{"formula": "Sr₄N₂ClI", "sg": "#166", "xc": "PBEsol", "E_f [eV per atom]": -1.4}